Calculated properties

* BaPt3Ag2 [P6/mmm]: GGA-PBEsol density of states N(E) averaged over approximately EF ± 0.2 eV 0.353 states/eV per atom
* SrAuSF [P4/nmm, #129]: optB88-vdW hole effective mass mh* harmonically averaged over directions 0.661 m_0
* TlCl [Cmcm]: r2SCAN+rVV10 enthalpy of formation -1.19 eV atom⁻¹; vs measured: TlCl (Pm-3m): formation enthalpy -204.9 kJ/mol (298 K)
* CaCu2As2 [P-3m1]: r²SCAN density of states N(E) averaged over approximately EF ± 0.2 eV 0.577 states/eV per atom, direction-averaged Drude plasma frequency 4.322 eV, Drude ħω_p (ab-plane component) 4.901 eV, c-axis unscreened plasma energy 2.827 eV, product of resistivity and electron mean free path, averaged over directions 13.66 10⁻¹⁶ Ω m², bulk resistivity × MFP, basal plane 10.53 10⁻¹⁶ Ω m²
* Pd2In3 [P-3m1, #164], under biaxial strain of -2.4% in the (0001) plane, other dimensions fixed: HSE density of states N(E) averaged over approximately EF ± 0.2 eV 0.226 states/eV per atom
* AlB3N2As2 [Cmm2, #35]: r²SCAN enthalpy of formation 0.00 eV atom⁻¹
* MnRhF6 [R-3]: GGA-PBEsol (remark: not the ground state) bulk modulus B 36 GPa
* PtTeSe [P2/m, #10]: r2SCAN+D3(BJ) lattice parameter along the a axis 5.284 Å, b-axis length 3.884 Å, unit-cell parameter c 6.722 Å, mass density 9.673 g/cc, average distance from each atom to its closest neighbor 2.580 Å, average distance between Te and its 3 nearest neighbours 2.682 Å
* Cu3Au-type MnNi3: MEAM (force field) (remark: without LO-TO splitting) highest-frequency Γ mode without LO–TO splitting 318 cm-1
* LaPtCuGa [R3m, #160]: HSE density of states N(E) averaged over approximately EF ± 0.2 eV 0.442 states/eV per atom, Fermi velocity averaged over the Fermi surface 6.344 10⁵ m/s
* NiCo2Pt [P4/mmm]: r²SCAN total magnetic moment per atom 1.28 μB/atom
* TaW2CN2 [C2], at 5 GPa: r²SCAN lattice parameter along the a axis 6.358 Å, b-axis length 5.015 Å, unit-cell parameter c 4.069 Å, mass density 15.79 g/cc, average distance from each atom to its closest neighbor 2.185 Å, average distance from the Ta site to its 6 nearest neighbors 2.195 Å
* ZrAgZn2 [Fm-3m, #225]: GGA-PBEsol bulk modulus B 120 GPa
* K2Al2Se3S [P1, #1]: WC enthalpy of formation -1.20 eV atom⁻¹
* GaAl2N2Sb [Cm, #8]: GGA-PBEsol density of states N(E) averaged over approximately EF ± 0.2 eV 0.167 states/eV per atom
* half-Heusler TiPtGe [F-43m], -0.75% uniaxial strain along [110]: PET-OMAD-S (machine-learned potential) mean atomic volume 17.2 A^3/atom
* Ti6GeSi [P-6m2]: r²SCAN mass density 5.137 g/cc, average distance from each atom to its closest neighbor 2.755 Å, lattice parameter along the a axis 5.649 Å, unit-cell parameter c 4.538 Å, average distance from the Ge site to its 12 nearest neighbors 2.799 Å
* CaNiIn2 [Cmcm, #63]: GGA-PBEsol density of states N(E) averaged over approximately EF ± 0.4 eV 0.472 states/eV per atom
* CaMg2AsBi [P3m1, #156]: B3PW91 calculated smallest direct gap 1.581 eV
* In4SnSb [P4mm, #99]: GGA-PBEsol mean atomic volume 26.9 A^3/atom
* Cs3Li3Sb2 [R-3m]: GGA-PBEsol electron band mass 0.19 m_0
* W2GeSi3 [P4/nmm, #129]: PET-OMAD-S (machine-learned potential) mean atomic volume 13.8 A^3/atom
* ScAlN2 [P4/mmm, #123], (001) in-plane biaxial strain of +1.2%: PET-MAD-S 1.6 (machine-learned potential) mean atomic volume 10.1 A^3/atom
* hexagonal barium bromide [P-62m, #189], ε_[1-100] = -3%, uniaxial: LDA total energy per atom referenced to zero strain 3.415 meV/atom, uniaxial stress (+ tensile, − compressive) -1.146 GPa
* Rh2ZnMg [P4/mmm, #123]: HSE (remark: without LO-TO splitting) highest-frequency Γ mode without LO–TO splitting 312 cm-1
* GeSiC [P3m1, #156], under uniaxial strain of -3% in the [0001] direction, other dimensions fixed: r²SCAN (remark: without LO-TO splitting) highest-frequency Γ mode without LO–TO splitting 789 cm-1
* ScAgGa [P-6m2, #187]: HISS calculated band gap 0.00 eV
* Al5P2As3 [I-4m2, #119], (110) in-plane biaxial strain of -1%: r²SCAN (remark: without LO-TO splitting) highest-frequency Γ mode without LO–TO splitting 454 cm-1
* ScBS3 [C2/m, #12]: TASK electron band mass 1.38 m_0
* Mg4S5O3 [R3, #146]: GGA-PBEsol enthalpy of formation -1.28 eV atom⁻¹
* CaPbSe2 [P4/mmm]: GGA-PBEsol mean atomic volume 27.1 A^3/atom
* Cs2SeF2Cl4 [I4/mmm, #139], under uniaxial strain of +2.25% in the [110] direction, other dimensions fixed: r²SCAN calculated band gap 2.82 eV